Computed values

| compound | space group | case | theory | remark | top optical phonon [cm⁻¹] |
|---|---|---|---|---|---|
| GaAuMg2Se4 | I-42m, No. 121 | at a pressure of 2 GPa | PET-OMat-S+D3(BJ) (machine-learned potential) | without LO-TO splitting | 311 |
| AlIn4CuTe8 | P-42m, No. 111 | - | LDA | without LO-TO splitting | 314 |
| SnGePb | P3m1, No. 156 | - | r²SCAN | without LO-TO splitting | 213 |
| Al2GaP2Sb | I-4m2, No. 119 | at a pressure of 1 GPa | GGA-PBEsol | without LO-TO splitting | 418 |